Computed values

## a-TiO2, reaction Ti-O + CH3OH → Ti-OCH3 + H-O of one molecule with one Ti-O bond, at one 1.93 Å bond picked for a low product, with the attacked Ti bonded to 5 O, and the leaving O to 2 Ti at an angle of 155° to the bond, with the molecule beside it, before it reacts
r²SCAN+rVV10 results
remark: a learned potential made the glass; other bonds change too
distance from the attacked Ti to the leaving O: 1.91 Å
distance from the attacked Ti to the molecule's O: 2.37 Å
distance from the molecule's O to the transferred H: 0.97 Å
distance from the leaving O to the transferred H: 4.22 Å